Calculated properties

crystal; symmetry; theory; remark; result
Na3Ba2SrAsSb2; Amm2; PBEsol; -; "hole effective mass m_h* harmonically averaged over directions 0.235 m_0; formation energy referenced to the P-62m phases of Na3Ba3AsSb2 and Na3Sr3AsSb2 1.089 meV per atom"
CaPb2O5; P-1; PBEsol; doubtful; hole effective mass m_h* harmonically averaged over directions 1.919 m_0
CdMg2S2Se; Cm; HSE06; -; hole effective mass m_h* harmonically averaged over directions 0.477 m_0
ScBi7O4S8; I4mm; rev-vdW-DF2; -; "hole effective mass m_h* harmonically averaged over directions 0.238 m_0; formation energy referenced to the P4/nmm phases of Bi2OS2 and Sc2OS2 -3.584 meV per atom"